Calculated properties

- neodymium disilicate [P2_1/c, monoclinic]: DFT-r2SCAN me* 2.30 m_0
- Ti2Ta5Nb [I4/mmm]: DFT-r2SCAN number of 3d electrons per titanium atom in filled states 2.8, occupied Ti 3d band centre relative to EF -1.29 eV, number of 5d electrons per tantalum atom in filled states 4.1, occupied Ta 5d band centre relative to EF -1.66 eV, number of 4d electrons per niobium atom in filled states 4.4, occupied Nb 4d band centre relative to EF -1.72 eV
- CoU2S5 [C2/c]: DFT-r2SCAN Co 3d projected DOS at the Fermi level (states/eV per Co atom) 0.22, U 6d projected DOS at the Fermi level (states/eV per U atom) 0.035, U 5f projected DOS at the Fermi level (states/eV per U atom) 0.39, S 3p projected DOS at the Fermi level (states/eV per S atom) 0.058
- Tl2NbOCl5 [I4mm]: r²SCAN+rVV10 mean atomic volume 25.3 Å3/atom